Compound; Case; Functional; Remark; Energy change from the stoichiometric interface (relative to O2 and N2 at 0 K, uncorrected) [eV per O replaced]
short-circuited metal-ferroelectric-metal capacitor with (001)-oriented Pca21 Hf0.5Zr0.5O2 and RuAl(110) electrodes; 8 cation planes thick, ordered alloy, CsCl-type RuAl strained to fit the film, abrupt single-domain model, polarization counted from cubic fluorite, with 1/2 O removed and 1/2 N added for each outermost cation at its top interface, polarized away from the top interface; RPBE on r2SCAN+rVV10 geometries; "not checked against measurements; includes any change in the interface's reconstruction"; 2.33